Calculated properties

With DD-PBE0 on HSE06 geometries, we obtain for Mn_i in Si (charge +1, spin 2, about C3v symmetry, nucleus: Si with 4 Si at 2.35 to 2.43 Å and 1 Mn at 2.78 Å, 2.78 Å from the atom with the most spin, mean of 3 alike) (remark: the isotropic part lacks core polarization) an isotropic ²⁹Si hyperfine coupling a of -2.58 MHz and an axial ²⁹Si hyperfine coupling b (A∥ = a + 2b) of -0.39 MHz.

With HSE06, we obtain for a v_Si-C_Si pair in 4H-SiC (4H polytype, charge -3, spin 1/2, on the hexagonal site of Si and the quasi-cubic site of Si, about Cs symmetry, nucleus: Si with 4 C at 1.87 to 1.89 Å, 4.64 Å from the atom with the most spin, mean of 2 alike) (remark: the isotropic part lacks core polarization) an isotropic ²⁹Si hyperfine coupling a of -8.76 MHz and an axial ²⁹Si hyperfine coupling b (A∥ = a + 2b) of -1.48 MHz.